{"formula": "AlN", "case": "pair made of a nitrogen interstitial and a nitrogen interstitial (N(i)–N(i)), charge +1, spin 1/2, about C1 symmetry, nucleus: Al with 4 N at 1.87 to 1.88 Å, 2.76 Å from the atom with the most spin", "xc": "r2SCAN on HSE06 geometries", "remark": "the isotropic part lacks core polarization", "²⁷Al isotropic hyperfine coupling constant [MHz]": 31.8, "axial part b of the aluminum-27 hyperfine interaction (A∥ = A_iso + 2b) [MHz]": 2.84}
{"formula": "θ-Al2O3", "sg": "C2/m, monoclinic", "case": "pair made of fluorine on the oxygen site and an oxygen vacancy (FO–VO), charge 0, spin 1/2, on the O site with 3 Al at a mean 1.83 Å and the O site with 3 Al at a mean 1.79 Å, about C1 symmetry, nucleus: Al with 2 O at 1.82 to 1.85 Å and 1 Al at 2.46 Å, with the most spin", "xc": "DD-PBE0 on HSE06 geometries", "remark": "the isotropic part lacks core polarization", "²⁷Al isotropic hyperfine coupling constant [MHz]": 14.2, "axial part b of the aluminum-27 hyperfine interaction (A∥ = A_iso + 2b) [MHz]": 33.8}